DFT results

Calculations on C2/m TaAs2(20-1) on Cmc21 BaMgF4(010) with r2SCAN+rVV10 (remark: this method failed a lab check: work of separation) yield an ideal work of separation (W_sep) of 0.321 J/m^2.
Calculations on a tin diselenide (0001)/silver selenate (001) stack with r2SCAN+rVV10 yield an ideal work of separation (W_sep) of 0.364 J/m^2, a smallest cross-interface atomic separation of 2.93 Å and an interface dipole potential step ΔV of -0.585 eV.
With r2SCAN+rVV10, we obtain for an ε-GaSe(0001)/InGaO3(0001) stack an ideal work of separation (W_sep) of 0.260 J/m^2, a smallest cross-interface atomic separation of 3.18 Å and an interface dipole potential step ΔV of -0.302 eV.
With r2SCAN+rVV10, we obtain for a copper dialuminide (211)/Hf3Te2(001) stack an ideal work of separation (W_sep) of 0.624 J/m^2, a smallest cross-interface atomic separation of 2.60 Å and a work function of CuAl2 minus that of Hf3Te2 of 0.183 eV.
Calculations on amorphous SiO2/HfO2 with an oxide layer of 50% Al and 50% La with r2SCAN (remark: a learned potential made the glass) yield an added thickness of 2.48 Å and an energy per cation with respect to the bulk crystalline oxide of -0.115 eV.
With r2SCAN, we obtain for gold in platinum at 900 K a minimum segregation energy of -0.383 eV and an excess volume per solute atom of 1.98 Å3.
Calculations on bismuth(0001)/barium sulfate (001) with r2SCAN+rVV10 (remark: this method failed a lab check: a work of adhesion's change between two substrates) yield a separation work of 0.230 J/m^2, a min(W_sep, 2γ_metal) of 0.234 J/m^2 and a contact angle of 104 degrees.
When the interface of Si with CdTe is measured, the valence band offset is 0.75 eV (Si's edge is the higher, photoemission) and the conduction band offset is 0.42 eV (in size, amorphous Si on cleaved CdTe, photoemission). With r2SCAN+rVV10 with HSE06 band edges, we obtain for cadmium telluride (110) on top of silicon(111), lattice match 4 a valence band offset E_v(CdTe) − E_v(Si) of -0.543 eV and a conduction band offset E_c(CdTe) − E_c(Si) of -0.368 eV.
Calculations on silver(111) on top of zinc diphosphide (001) with r2SCAN+rVV10 with HSE06 band edges (remark: this method failed a lab check: a barrier's change between two metals on one substrate) yield a Schottky barrier height for electrons of 0.959 eV and a Schottky barrier height for holes of 1.17 eV.
Calculations on a PdCoO2(0001)/praseodymium(0001) stack with r2SCAN+rVV10 yield an ideal work of separation (W_sep) of 5.26 J/m^2, a smallest cross-interface atomic separation of 2.28 Å and a work function of PdCoO2 minus that of Pr of 4.52 eV.
With r2SCAN+rVV10, we obtain for a zinc telluride (110)/potassium triselenide (100) stack an ideal work of separation (W_sep) of 0.550 J/m^2, a smallest cross-interface atomic separation of 2.48 Å and an interface dipole potential step ΔV of 0.691 eV.
With r2SCAN+rVV10, we obtain for a niobium triselenide (001)/CoGa(111) stack, lattice match 2 an ideal work of separation (W_sep) of 1.94 J/m^2 and a smallest cross-interface atomic separation of 2.15 Å.
With HSE06 + spin-orbit coupling, we obtain for the aluminum phosphide–InxAl1−xP (x = 0.1875) heterointerface, coherently strained to (001)-oriented GaP a conduction band offset E_c(In0.1875Al0.8125P) − E_c(AlP) of 0.0678 eV, a valence band offset E_v(AlP) − E_v(In0.1875Al0.8125P) of -0.200 eV, a calculated bandgap of AlP of 2.20 eV and a calculated bandgap of In0.1875Al0.8125P of 2.07 eV.
With HSE06 + spin-orbit coupling, we obtain for the GaAs1−xSbx (x = 0.9375)–AlxGa1−xSb (x = 0.875) heterointerface, coherently strained to (001)-oriented InAs a conduction band offset E_c(Al0.875Ga0.125Sb) − E_c(GaAs0.0625Sb0.9375) of 0.458 eV, a valence band offset E_v(GaAs0.0625Sb0.9375) − E_v(Al0.875Ga0.125Sb) of 0.352 eV, a calculated bandgap of GaAs0.0625Sb0.9375 of 0.548 eV and a calculated bandgap of Al0.875Ga0.125Sb of 1.36 eV.
Calculations on GaP0.6875Sb0.3125/Zn0.25Cd0.125Mg0.625S0.875Te0.125 on AlAs0.8125P0.1875(110) with HSE06 + spin-orbit coupling yield a valence band offset E_v(GaP0.6875Sb0.3125) − E_v(Zn0.25Cd0.125Mg0.625S0.875Te0.125) of 1.56 eV, a calculated bandgap of GaP0.6875Sb0.3125 of 1.44 eV and a calculated bandgap of Zn0.25Cd0.125Mg0.625S0.875Te0.125 of 2.95 eV.
Calculations on ruthenium on cadmium selenide (0001) with r2SCAN with HSE06 band edges (remark: this method failed a lab check: a barrier's change between two contacts on one III–V crystal; this method failed a lab check: a barrier's change between two nitrides or other such compounds on Si or Ge) yield a Schottky barrier height for electrons of -0.531 eV and a Schottky barrier height for holes of 1.95 eV.